CoZnGa2 (P21/c) by PBE → V/N 15.9 Å^3/atom
KO$_2$Rh (R$\bar{3}$m, no. 166) by r²SCAN → crystal density 5.75 g cm⁻³, E$_{coh}$ 4.27 eV atom⁻¹
KMn2Se3 (C2/m) by r2SCAN+rVV10 → magnetic moment per atom 0.00 Bohr magnetons per atom
B$_6$LaY$_2$ (P6/mmm, no. 191) by r²SCAN → formation energy -0.51 eV atom⁻¹
Sr2RuH4 (I4/mmm) by r2SCANh → V/N 14.9 Å^3/atom
GdBiTe3 (R3m) by r²SCAN → V/N 36.1 Å^3/atom
Co$_2$In$_4$Sc$_5$ (Pbam, no. 55) by r²SCAN → crystal density 6.13 g cm⁻³, E$_{compound}$ − E$_{competing}$ phases -7 meV atom⁻¹, E$_{coh}$ 4.05 eV atom⁻¹, Fermi-level density of states 0.48 per eV per atom
AlCu$_2$Lu (R$\bar{3}$m, no. 166) by r²SCAN → crystal density 8.63 g cm⁻³, E$_{compound}$ − E$_{competing}$ phases 40 meV atom⁻¹, E$_{coh}$ 4.31 eV atom⁻¹, Fermi-level density of states 0.41 per eV per atom
BaMo$_3$N$_2$O$_3$ (Pmna, no. 53) by r²SCAN → formation energy -1.67 eV atom⁻¹
RuAt2 (Fd-3m) by r²SCAN → V/N 32.7 Å^3/atom
MoSi$_4$W (P4/mmm, no. 123) by r²SCAN → magnetic moment per atom 0.00 Bohr magnetons per atom
Cr$_3$Cs$_2$S$_4$ (Fmm2, no. 42) by PBE → crystal density 3.68 g cm⁻³, E$_{compound}$ − E$_{competing}$ phases 57 meV atom⁻¹, E$_{coh}$ 3.70 eV atom⁻¹